Compound & Symmetry & System & Functional & Remark & Result \\
\hline
CdTe & F-43m, cubic & Frank partial bounding an extrinsic stacking fault, b = 1/3⟨111⟩, line direction ⟨110⟩, stacking fault on (111), lowest-energy core structure found, dislocation dipole array with core separation 24 Å & r2SCAN meta-GGA & the same calculation in HSE06 missed its lab check & highest occupied level relative to the bulk VBM, over both cores (bulk band gap 1.17 eV) 0.26 eV; energy of the lowest empty state with respect to the top of the bulk valence band, taken over both cores, at a bulk energy gap of 1.17 eV 1.15 eV \\
BAs & F-43m, cubic & intrinsic Frank partial, Burgers vector 1/3⟨111⟩, line along ⟨110⟩, fault plane (111), core structure: 5/7 ring, with every atom fourfold, dipole array with cores 14 Å apart & HSE06 on r2SCAN geometries & this method missed its lab check; the cell has little or no gap, so it may not be converged; an electronic state is unsure & highest occupied level relative to the bulk VBM, over both cores (bulk band gap 1.84 eV) 0.25 eV; energy of the lowest empty state with respect to the top of the bulk valence band, taken over both cores, at a bulk energy gap of 1.84 eV 0.57 eV \\
Si & Fd-3m, cubic & 90° partial dislocation of Shockley type, Burgers vector 1/6⟨112⟩, line along ⟨110⟩, glide plane (111), core structure: glide set, with the single-period reconstruction, dipole array with cores 19 Å apart & HSE06 on r2SCAN geometries & this method missed its lab check & energy of the highest occupied state above the bulk valence band maximum, for a bulk band gap of 1.15 eV 0.10 eV; lowest unoccupied state above the bulk valence band maximum, for a bulk band gap of 1.15 eV 0.98 eV \\
GaSb & F-43m, cubic & full screw dislocation, Burgers vector 1/2⟨110⟩, line along ⟨110⟩, core structure: glide set, reconstructed with a double period, dipole array with cores 21 Å apart & HSE06 on r2SCAN geometries & this method missed its lab check & energy of the highest occupied state above the bulk valence band maximum, for a bulk band gap of 0.78 eV 0.13 eV; lowest unoccupied state above the bulk valence band maximum, for a bulk band gap of 0.78 eV 0.60 eV \\
C & Fd-3m & Frank partial of interstitial type, Burgers vector 1/3⟨111⟩, line along ⟨110⟩, fault plane (111), core structure: 5/7 ring, with every atom fourfold, dipole array with cores 13 Å apart & HSE06 on r2SCAN geometries & this method missed its lab check & energy of the highest occupied state above the bulk valence band maximum, for a bulk band gap of 5.29 eV 0.15 eV; lowest unoccupied state above the bulk valence band maximum, for a bulk band gap of 5.29 eV 4.24 eV \\
ZnS & F-43m, cubic & 30° partial dislocation of Shockley type, Burgers vector 1/6⟨112⟩, line along ⟨110⟩, glide plane (111), core structure: glide set, unreconstructed, dipole array with cores 18 Å apart & r2SCAN meta-GGA & the same calculation in HSE06 missed its lab check & highest occupied level relative to the bulk VBM, over both cores (bulk band gap 2.71 eV) 0.99 eV; energy of the lowest empty state with respect to the top of the bulk valence band, taken over both cores, at a bulk energy gap of 2.71 eV 2.47 eV \\
AlSb & F-43m, cubic & pure-edge Lomer dislocation with b = a/2⟨110⟩, Burgers vector 1/2⟨110⟩, line along ⟨110⟩, glide plane (001), core structure: 5/7 ring, dipole array with cores 22 Å apart & dielectric-dependent r2SCAN hybrid on r2SCAN geometries & the same calculation in HSE06 missed its lab check; the crystal between the cell's cores is strongly sheared & highest occupied level relative to the bulk VBM, over both cores (bulk band gap 1.92 eV) 0.35 eV; energy of the lowest empty state with respect to the top of the bulk valence band, taken over both cores, at a bulk energy gap of 1.92 eV 1.33 eV \\
BP & F-43m, cubic & intrinsic Frank partial, Burgers vector 1/3⟨111⟩, line along ⟨110⟩, fault plane (111), core structure: 5/7 ring, with every atom fourfold, dipole array with cores 13 Å apart & HSE06 on r2SCAN geometries & this method missed its lab check; the cell has little or no gap, so it may not be converged; an electronic state is unsure & highest occupied level relative to the bulk VBM, over both cores (bulk band gap 1.96 eV) 0.55 eV; energy of the lowest empty state with respect to the top of the bulk valence band, taken over both cores, at a bulk energy gap of 1.96 eV 0.88 eV \\